Within B2GP-PLYP-D3(BJ)//ωB97X-D3(BJ), the gas-phase dissociative ionization e⁻ + PtCl2(PMe3) → PtCl(PMe3) + Cl⁺ + 2 e⁻ (remark: not checked against measurements; includes a large, rough spin-orbit shift) is found to have a thermochemical threshold energy at 0 K of 16.43 eV.

Within RPBE, a single rhodium adatom at the B-type step edge, with its triangular microfacet, on platinum (111) (remark: functionals disagree on its spin) is found to have an energy at the step's foot relative to the terrace of -0.637 eV.

Within r²SCAN with semicore states, an O atom (bonded to 4 In at 2.14 to 2.29 Å) in amorphous In-Zn oxide (In:Zn = 5:1) (defect-free, quenched sample 4) (remark: such values missed their lab check; a learned potential made the glass) is found to have a quadrupole coupling C_Q of ¹⁷O of 1.78 MHz.

Within DFT-r2SCAN, C on O's site with added H near the interface of amorphous HfO2 on amorphous In3GaZn2O8 (6.4 Å into the amorphous In3GaZn2O8 from interface 2) (remark: one site in one model; includes a wider rearrangement of the stack; the passivant doesn't stay bonded at the defect; not checked against measurements) is found to have a passivation reaction energy (negative if exothermic) exchanging atoms with H2 molecules (Fermi level at mid-gap of amorphous In3GaZn2O8) of -1.75 eV.

Within r²SCAN on HSE06 geometries, the Ag_Zr defect in monoclinic zirconia (charge 0, spin 1/2, about C1 symmetry, nucleus: Ag with 4 O at 1.94 to 2.01 Å, part of the defect, 3.02 Å from the atom with the most spin) (remark: transition-metal guests' couplings missed their lab check; a lower, rearranged state exists) is found to have an isotropic ¹⁰⁷Ag hyperfine coupling a of 0.95 MHz and an axial ¹⁰⁷Ag hyperfine coupling b (A∥ = a + 2b) of -0.48 MHz.

a shorted metal-ferroelectric-metal structure of Pca2_1 Hf0.5Zr0.5O2(001) with Ti-terminated TiN(111) as top and bottom electrodes (8 cation planes, ordered alloy model, TiN in the rock-salt structure strained to fit the film, abrupt interfaces with a single polar domain, P counted from cubic fluorite, top-interface first electrode plane with its metal swapped for Ru, polarized toward the top interface) was studied in PBEsol with a finer k-mesh on r²SCAN+rVV10 geometries (remark: the same calculation in HSE06 missed its lab check), where its electron barrier (interface that the polarization points away from) equals 0.94 eV, its electron barrier (interface that the polarization points toward) equals 2.39 eV, its hole barrier (interface that the polarization points away from) equals 3.16 eV and its hole barrier (interface that the polarization points toward) equals 1.71 eV.

A Pt_Si-Sb_Si pair in silicon (charge 0, spin 1/2, about Cs symmetry, nucleus: Si with 4 Si at 2.35 to 2.37 Å, 5.94 Å from the atom with the most spin, mean of 2 alike) was studied in r²SCAN on HSE06 geometries, where its net spin on the atom (in its Voronoi cell) equals 0.022 electrons.

A Mg_Al-Zr_Al pair in α-alumina (charge -1, spin 1/2, about C1 symmetry, nucleus: Mg with 6 O at 1.92 to 2.13 Å, part of the defect, 2.83 Å from the atom with the most spin) was studied in PBEsol on HSE06 geometries, where its quadrupole coupling eQVzz/h of ²⁵Mg equals -4.23 MHz and its net spin on the atom (in its Voronoi cell) equals 0.005 electrons.

Pca2₁ HfO2 with 6.25% Y on cation sites, compensated by vacancies on 1.56% of O sites (-2% biaxially strained (111) film, disorder represented by a single Hf30Y2O63 SQS, concerted polarization flip, polar and spacer layers exchanging roles) was studied in r²SCAN+rVV10 (remark: not checked against measurements), where its switching barrier equals 60.3 meV per formula unit, its energy of the reversed state relative to the start, with the dopants left in place equals 17.8 meV per formula unit, its spontaneous polarization (half the charge switched along c) equals 53.1 μC/cm² and its spontaneous polarization (normal to the film) equals 31.6 μC/cm².

Within DFT-PBEsol, a lone Si ad-atom on Ir(110) is found to have a distance to the nearest Ir atom (at its lowest site) of 2.38 Å, a height above the clean surface's outermost atom (at its lowest site) of 1.09 Å, a Bader charge (at its lowest site) of 0.71 e and a magnitude of its Hirshfeld spin moment (at its lowest site) of 0.00 μB.

a T-phase (P42/nmc) Hf0.5Zr0.5O2 (101) film with 6 layers of metal ions and vacuum on both sides (indexed with a 3.6 × 3.6 × 5.2 Å unit cell, Hf and Zr alternating plane by plane, unpassivated faces, 2 Ga at Hf sites plus 1 vacant O site per 45 Å² cell, dopants in the outermost cation layer) was studied in one-shot HSE06 on r²SCAN+rVV10 orbitals and geometries (remark: the same calculation in r2SCAN+rVV10 missed its lab check; the doped film is only metastable; the doped film is only metastable with the dopants in the middle), where its segregation energy from the film's middle (negative if favorable) equals -0.701 eV per Ga.

Within PBEsol on HSE06 geometries, the P_Ga defect in gallium phosphide (charge -1, spin 1/2, about C3v symmetry, nucleus: Ga with 4 P at 2.32 to 2.38 Å, 4.66 Å from the atom with the most spin, mean of 3 alike) is found to have a net spin on the atom (in its Voronoi cell) of 0.003 electrons.

Within rev-vdW-DF2, the band of the symmetric Ru-Si stretch of SiH bonded to three Ru (mixed with the wag of H bonded to Ru and Si; one mode per cell) at the reacting site before the step Cl* + SiH3* → SiH3Cl (earlier: SiH3Cl dissociates at its bond to Cl) on bare Ru(0001) (1.0 nm² cell) (remark: not checked against measurements) is found to have an infrared intensity (per cell, field normal to the surface) of 1.8 km/mol.

Within DFT-r2SCAN, Ge on Ga's site with added H near the interface of SiO2 on the polar faces of GaN (SiO2/GaN interface 1, gallium-polar (0001) orientation of the GaN, 3.2 Å into the GaN) (remark: one site in one model; one charge is only metastable; the same calculation in HSE06 missed its lab check) is found to have a transition level above valence band of GaN (+1/0) of 2.64 eV.

Within DFT-HSE06, a F_O-F_O pair in ordered Hf0.5Zr0.5O2 [Pc] (polar orthorhombic phase, Hf and Zr in alternate (001) planes, charge +1, spin 1/2, on the O site with 1 Hf and 2 Zr at a mean 2.11 Å and the O site with 2 Hf and 1 Zr at a mean 2.11 Å, about C1 symmetry, nucleus: Zr with 7 O at 2.03 to 2.30 Å, 3.47 Å from the atom with the most spin) (remark: hardly checked against measurements for such a metal; this charge is never the stable one; much of the isotropic part may be the PAW potential's error; the isotropic part is numerically unsure by about 3 MHz; the orbital term is left out, and may be large; the isotropic part lacks core polarization) is found to have an isotropic ⁹¹Zr hyperfine coupling a of -7.04 MHz.

Within ωB97M-V/SMD//B3LYP-D4, Ti–O bond cleavage in TiF3-OTi(OH)3 (a cluster model of TiO2) by HCl in aqueous solution (extra explicit H2O: 3, etchant: 1 mol/L, preassociated, pathway: metal binds incoming ligand first) (remark: this method missed its lab check; a structure keeps a stray imaginary mode; includes the metal's uptake of water; the metal may hold too few waters; forms with a further bridge, which can be much lower, were left out) is found to have an electronic energy of the second intermediate relative to the separated reactants (with the bond whole and a new group other than water on the metal) of -111.8 kJ/mol.